crystal, system, functional, remark, result
α-cristobalite SiO₂(101) surface with 4.9 single silanol groups per nm², "band of the Si-O stretch of OH bonded to Si (mixed with the motion of the slab's own bonds; 2 modes per cell) at the reacting site after the step O-H* + BCl3 → O-BCl2* + HCl, 1.6 nm² cell", DFT-PBEsol, the product may have lower forms, average length of the stretching bonds 1.630 Å
bare Si(001) slab with the (2×1) reconstruction, "band of the Si-N stretch of NH2 bonded to Si (one mode per cell) at the reacting site after the step NH3(g) → NH2* + H* (at the two atoms of one dimer (bare Si and bare Si)), 2.4 nm² cell", DFT-PBEsol, the product may have lower forms, average length of the stretching bonds 1.728 Å
clean Ru(0001) surface, "band of the symmetric C-H stretch of CH2 bonded to C and Zn (one mode per cell) at the reacting site before the step ZnEt* → Zn* + Et* (earlier: ZnEt2 dissociates at its bond to Et), 1.0 nm² cell", r²SCAN+rVV10, -, "average length of the stretching bonds 1.096 Å; interatomic force constant along the bond axis, from the Cartesian Hessian 29.4 eV/Å²"